PBEsol ΔSCF on r2SCAN+rVV10 geometries predicts that a C atom (bonded to H, C and S; one of 2 alike) of intact adsorbed thiophene on Mo(110), with half a layer of O in threefold hollows (2×1) (coverage 0.89 per nm²) (remark: not checked against measurements) has a core-level C 1s binding-energy shift (relative to C bonded to H, C and S in gaseous thiophene, after adding the adsorbate-free surface's work function) of -1.15 eV.
PBEsol ΔSCF on r2SCAN+rVV10 geometries gives a C atom (in C2H5; bonded to 3 H and C) of reacted ZnEt2 (split into C2H5Zn (on Cu) and C2H5 (on Cu)) on clean Cu(111) surface (coverage 0.67 per nm²) (remark: not checked against measurements; other products may be lower) a ΔE_B(C 1s) relative to C bonded to 3 H and C in ZnEt2(g), after adding the adsorbate-free surface's work function Φ of -1.17 eV.
HSE06 ΔSCF on r2SCAN+rVV10 geometries predicts that a C atom (in C3H9Si; bonded to 3 H and Si; one of 3 alike) of the adsorbed product of the step O-H* + SiMe3(NMe2) → O-SiMe3* + HNMe2 on TMS-functionalized α-cristobalite SiO₂(101) with 2.4 O-TMS and 2.4 OH per nm² (coverage 0.61 per nm²) (remark: not checked against measurements; one of several forms of this termination; the product may have lower forms) has a C 1s core-level shift relative to C bonded to 3 H and one Si in gas-phase SiMe3(NMe2) of -0.88 eV.
RPBE ΔSCF on r2SCAN+rVV10 geometries predicts that a C atom (in CH3O2S; bonded to 3 H and S) of reacted MeSO3H (split into CH3O2S (on Ti) and OH (on Ti)) on bare TiN (100) substrate (coverage 0.86 per nm²) (remark: not checked against measurements; other products may be lower; the hole is probably overscreened in this small cell) has a core-level C 1s binding-energy shift (relative to C bonded to 3 H and S in gaseous MeSO3H, after adding the adsorbate-free surface's work function) of -3.43 eV.